Simulation summary

DFT-r2SCAN gives an O atom (bonded to 1 In, 1 Ga and 1 Zn; 3.06 Å from the defect) at an O vacancy (charge 0; the missing O was bonded to 2 In and 1 Ga; nearest metals In at 1.7 Å, Ga at 1.7 Å, In at 1.8 Å, Zn at 3.4 Å and In at 3.8 Å) in InGaZnO<sub>4</sub> (amorphous, low density, 4.75 g/cm³) (remark: not checked against measurements; a learned potential made the glass; with the core hole its sign may differ) an O 1s BE shift (initial state only) vs. mean O BE of the defect-free film of -0.71 eV and an O 1s binding energy shift in the initial-state approximation, relative to the same atom without the defect of -0.09 eV.

DFT-r2SCAN predicts that an O atom (bonded to 4 In; 3.80 Å from the defect) at interstitial H (charge -1; as H on metal; nearest metals In at 1.8 Å, In at 2.1 Å, In at 2.8 Å, In at 2.8 Å and In at 2.8 Å) in a-In–Ga–Zn–O with cation ratio In:Ga:Zn = 10:1:1 (remark: not checked against measurements; a learned potential made the glass; usually not the lowest form at this charge; without the cell's charged background, about 0.2 eV higher per unit of positive charge; with the core hole its sign may differ) has an O 1s BE shift (initial state only) vs. mean O BE of the defect-free film of -0.34 eV and an O 1s binding energy shift in the initial-state approximation, relative to the same atom without the defect of -0.30 eV.

DFT-r2SCAN predicts that an O atom (bonded to 3 Ga; 2.68 Å from the defect) (the lower in shift of 2 such) at an O vacancy holding one H (charge -1; as H on metal; the missing O was bonded to 3 Ga; nearest metals Ga at 1.1 Å, Ga at 1.6 Å, Ga at 2.5 Å, Ga at 3.1 Å and Ga at 3.4 Å) in amorphous Ga2O3 (remark: not checked against measurements; a learned potential made the glass; metals trap two of the electrons, and in HSE06 such forms are almost never as stable as charge +1; without the cell's charged background, about 0.2 eV higher per unit of positive charge; with the core hole its sign may differ) has an O 1s BE shift (initial state only) vs. mean O BE of the defect-free film of -0.36 eV and an O 1s binding energy shift in the initial-state approximation, relative to the same atom without the defect of -0.57 eV.

DFT-r2SCAN gives an O atom (bonded to 2 In and 1 Ga; to 2 In and 2 Ga without the defect; 2.93 Å from the defect) at an O vacancy (charge 0; the missing O was bonded to 4 Ga; nearest metals Ga at 1.3 Å, Ga at 1.6 Å, Ga at 2.3 Å, Ga at 2.3 Å and Ga at 3.4 Å) in amorphous In-Ga mixed oxide with a molar In-to-Ga ratio of 1:5 (remark: not checked against measurements; a learned potential made the glass; with the core hole its sign may differ) an O 1s BE shift (initial state only) vs. mean O BE of the defect-free film of -0.30 eV and an O 1s binding energy shift in the initial-state approximation, relative to the same atom without the defect of 0.13 eV.

DFT-r2SCAN gives an O atom (neighbours Ga at 1.84 Å (which has 5 O), Zn at 1.96 Å (4 O), In at 2.09 Å (6 O)) in amorphous In-Ga-Zn oxide (In:Ga:Zn = 1:1:2) (defect-free, quenched sample 1) (remark: not checked against measurements; a learned potential made the glass) an O 1s BE shift (initial state only) vs. mean O BE of the defect-free film of -0.30 eV.

DFT-r2SCAN predicts that an O atom (bonded to 2 In and 1 Ga; 3.22 Å from the defect) at an O vacancy (charge 0; the missing O was bonded to 1 In, 2 Ga and 1 Zn; nearest metals Ga at 1.6 Å, In at 1.7 Å, Ga at 2.5 Å, Zn at 2.6 Å and In at 3.8 Å) in amorphous In-Ga-Zn oxide (In:Ga:Zn = 1:2:1) (remark: not checked against measurements; a learned potential made the glass; with the core hole its sign may differ) has an O 1s BE shift (initial state only) vs. mean O BE of the defect-free film of -0.32 eV and an O 1s binding energy shift in the initial-state approximation, relative to the same atom without the defect of 0.05 eV.

DFT-r2SCAN gives an O atom (bonded to 2 In and 1 Ga; to 2 In and 1 Zn without the defect; 2.33 Å from the defect) at an O vacancy (charge +2; the missing O was bonded to 1 In and 2 Ga; nearest metals In at 2.1 Å, Ga at 2.6 Å, Ga at 2.7 Å, Zn at 3.2 Å and In at 3.3 Å) in a-In–Ga–Zn–O with cation ratio In:Ga:Zn = 2:1:1 (remark: not checked against measurements; a learned potential made the glass; without the cell's charged background, about 0.2 eV higher per unit of positive charge; with the core hole its sign may differ) an O 1s BE shift (initial state only) vs. mean O BE of the defect-free film of 0.91 eV and an O 1s binding energy shift in the initial-state approximation, relative to the same atom without the defect of 0.94 eV.

DFT-r2SCAN predicts that an O atom (bonded to 1 In and 2 Ga; 2.86 Å from the defect) at an O vacancy holding two H (charge +2; as one H on metal and a hydroxyl; the missing O was bonded to 2 In, 1 Ga and 1 Zn; nearest metals In at 2.0 Å, In at 2.2 Å, Ga at 2.2 Å, Zn at 2.9 Å and Ga at 3.4 Å) in a-In–Ga–Zn–O with cation ratio In:Ga:Zn = 3:1:2 (remark: not checked against measurements; a learned potential made the glass; without the cell's charged background, about 0.2 eV higher per unit of positive charge; with the core hole its sign may differ) has an O 1s BE shift (initial state only) vs. mean O BE of the defect-free film of 0.47 eV and an O 1s binding energy shift in the initial-state approximation, relative to the same atom without the defect of 0.18 eV.

DFT-r2SCAN predicts that an O atom (neighbours Ga at 1.82 Å (which has 4 O), In at 2.04 Å (4 O), In at 2.18 Å (5 O); 2.54 Å from the defect) at an O vacancy holding one H (charge +1; as H on metal; the missing O was bonded to 3 In and 1 Ga; nearest metals In at 1.9 Å, In at 2.2 Å, In at 2.6 Å, Ga at 2.7 Å and In at 3.8 Å) in a-In–Ga–Zn–O with cation ratio In:Ga:Zn = 3:2:1 (remark: not checked against measurements; a learned potential made the glass; without the cell's charged background, about 0.2 eV higher per unit of positive charge; with the core hole its sign may differ) has an O 1s BE shift (initial state only) vs. mean O BE of the defect-free film of 0.41 eV and an O 1s binding energy shift in the initial-state approximation, relative to the same atom without the defect of 0.29 eV.

DFT-r2SCAN predicts that an O atom (bonded to 4 Zn; 2.95 Å from the defect) at interstitial H (charge -1; as a hydroxyl; nearest metals Zn at 2.5 Å, Zn at 2.5 Å, Zn at 2.5 Å, Zn at 2.6 Å and Zn at 3.1 Å) in a-In–Ga–Zn–O with cation ratio In:Ga:Zn = 1:1:4 (remark: not checked against measurements; a learned potential made the glass; metals trap two of the electrons, and in HSE06 such forms are almost never as stable as charge +1; without the cell's charged background, about 0.2 eV higher per unit of positive charge; with the core hole its sign may differ) has an O 1s BE shift (initial state only) vs. mean O BE of the defect-free film of 0.22 eV and an O 1s binding energy shift in the initial-state approximation, relative to the same atom without the defect of -0.19 eV.

DFT-r2SCAN gives an O atom (bonded to 1 In and 2 Ga; 2.99 Å from the defect) at interstitial H (charge -1; as a hydroxyl; nearest metals In at 2.6 Å, In at 2.8 Å, In at 2.9 Å, Ga at 3.0 Å and In at 3.1 Å) in a-In–Ga–Zn–O with cation ratio In:Ga:Zn = 2:2:1 (remark: not checked against measurements; a learned potential made the glass; the structure isn't a minimum in HSE06; metals trap two of the electrons, and in HSE06 such forms are almost never as stable as charge +1; includes a lasting rearrangement of the glass; without the cell's charged background, about 0.2 eV higher per unit of positive charge; with the core hole its sign may differ) an O 1s BE shift (initial state only) vs. mean O BE of the defect-free film of 0.58 eV and an O 1s binding energy shift in the initial-state approximation, relative to the same atom without the defect of -0.12 eV.

DFT-r2SCAN gives an O atom (bonded to 2 In and 2 Zn; 3.63 Å from the defect) at an O vacancy holding two H (charge 0; as two H on metals; the missing O was bonded to 2 In and 2 Zn; nearest metals Zn at 1.9 Å, Zn at 2.3 Å, In at 2.4 Å, In at 2.6 Å and Zn at 2.7 Å) in amorphous In-Zn mixed oxide with a molar In-to-Zn ratio of 1:3 (remark: not checked against measurements; a learned potential made the glass; includes a lasting rearrangement of the glass; with the core hole its sign may differ) an O 1s BE shift (initial state only) vs. mean O BE of the defect-free film of 0.42 eV and an O 1s binding energy shift in the initial-state approximation, relative to the same atom without the defect of 0.15 eV.

DFT-r2SCAN predicts that an O atom (of a hydroxyl; neighbours Zn at 2.06 Å (which has 4 O), In at 2.30 Å (6 O), In at 2.37 Å (6 O); H at 0.970 Å; 0.97 Å from the defect) at interstitial H (charge -1; as a hydroxyl; nearest metals Zn at 2.7 Å, In at 2.7 Å, In at 2.8 Å, Zn at 2.8 Å and In at 3.0 Å) in amorphous In-Zn mixed oxide with a molar In-to-Zn ratio of 1:1 (remark: not checked against measurements; a learned potential made the glass; it may ionize in a larger cell; metals trap two of the electrons, and in HSE06 such forms are almost never as stable as charge +1; includes a lasting rearrangement of the glass; without the cell's charged background, about 0.2 eV higher per unit of positive charge; with the core hole its sign may differ) has an O 1s BE shift (initial state only) vs. mean O BE of the defect-free film of 0.64 eV and an O 1s binding energy shift in the initial-state approximation, relative to the same atom without the defect of 0.94 eV.

DFT-r2SCAN predicts that an O atom (bonded to 2 Ga and 1 Zn; to 3 Ga and 1 Zn without the defect; 3.55 Å from the defect) at an O vacancy (charge +2; the missing O was bonded to 1 Ga and 2 Zn; nearest metals Ga at 1.8 Å, Zn at 2.6 Å, Zn at 3.0 Å, Zn at 3.3 Å and Zn at 3.5 Å) in a-In–Ga–Zn–O with cation ratio In:Ga:Zn = 1:3:6 (remark: not checked against measurements; a learned potential made the glass; includes a lasting rearrangement of the glass; without the cell's charged background, about 0.2 eV higher per unit of positive charge; with the core hole its sign may differ) has an O 1s BE shift (initial state only) vs. mean O BE of the defect-free film of 0.49 eV and an O 1s binding energy shift in the initial-state approximation, relative to the same atom without the defect of 0.39 eV.

DFT-r2SCAN gives an O atom (bonded to 1 In and 2 Ga; 1.68 Å from the defect) at interstitial H (charge +1; as a hydroxyl; nearest metals Zn at 2.3 Å, Zn at 2.4 Å, In at 2.7 Å, In at 2.8 Å and Ga at 2.9 Å) in amorphous In-Ga-Zn oxide (In:Ga:Zn = 4:2:3) (remark: not checked against measurements; a learned potential made the glass; the structure isn't a minimum in HSE06; includes a lasting rearrangement of the glass; without the cell's charged background, about 0.2 eV higher per unit of positive charge; with the core hole its sign may differ) an O 1s BE shift (initial state only) vs. mean O BE of the defect-free film of 0.42 eV and an O 1s binding energy shift in the initial-state approximation, relative to the same atom without the defect of 0.32 eV.

DFT-r2SCAN predicts that an O atom (bonded to 1 Ga and 2 Zn; 3.23 Å from the defect) at interstitial H (charge +1; as a hydroxyl; nearest metals Ga at 2.3 Å, Zn at 2.3 Å, Ga at 2.4 Å, Ga at 2.6 Å and Zn at 2.8 Å) in amorphous Ga-Zn mixed oxide with a molar Ga-to-Zn ratio of 1:1 (remark: not checked against measurements; a learned potential made the glass; without the cell's charged background, about 0.2 eV higher per unit of positive charge; with the core hole its sign may differ) has an O 1s BE shift (initial state only) vs. mean O BE of the defect-free film of -0.47 eV and an O 1s binding energy shift in the initial-state approximation, relative to the same atom without the defect of 0.26 eV.

DFT-r2SCAN predicts that an O atom (bonded to 1 In, 1 Ga and 2 Zn; 2.43 Å from the defect) at an O vacancy holding one H (charge -1; as H on metal; the missing O was bonded to 1 In and 2 Ga; nearest metals Ga at 1.8 Å, Ga at 1.8 Å, In at 2.1 Å, Ga at 3.6 Å and Ga at 3.6 Å) in amorphous In-Ga-Zn oxide (In:Ga:Zn = 2:3:1) (remark: not checked against measurements; a learned potential made the glass; it may ionize in a larger cell; metals trap two of the electrons, and in HSE06 such forms are almost never as stable as charge +1; without the cell's charged background, about 0.2 eV higher per unit of positive charge; with the core hole its sign may differ) has an O 1s BE shift (initial state only) vs. mean O BE of the defect-free film of 0.35 eV and an O 1s binding energy shift in the initial-state approximation, relative to the same atom without the defect of 0.15 eV.

DFT-r2SCAN gives an O atom (bonded to 2 In and 2 Ga; 3.76 Å from the defect) at interstitial H (charge -1; as H on metal; nearest metals Ga at 1.6 Å, Ga at 2.5 Å, Ga at 2.5 Å, In at 2.9 Å and Ga at 3.2 Å) in amorphous In-Ga mixed oxide with a molar In-to-Ga ratio of 1:1 (remark: not checked against measurements; a learned potential made the glass; usually not the lowest form at this charge; without the cell's charged background, about 0.2 eV higher per unit of positive charge; with the core hole its sign may differ) an O 1s BE shift (initial state only) vs. mean O BE of the defect-free film of -0.02 eV and an O 1s binding energy shift in the initial-state approximation, relative to the same atom without the defect of 0.16 eV.

DFT-r2SCAN predicts that an O atom (bonded to 3 In and 1 Ga; 2.88 Å from the defect) at interstitial H (charge +1; as a hydroxyl; nearest metals In at 2.4 Å, In at 2.5 Å, In at 2.6 Å, Ga at 3.1 Å and In at 3.1 Å) in a-In–Ga–Zn–O with cation ratio In:Ga:Zn = 3:1:1 (remark: not checked against measurements; a learned potential made the glass; without the cell's charged background, about 0.2 eV higher per unit of positive charge; with the core hole its sign may differ) has an O 1s BE shift (initial state only) vs. mean O BE of the defect-free film of 0.50 eV and an O 1s binding energy shift in the initial-state approximation, relative to the same atom without the defect of 0.09 eV.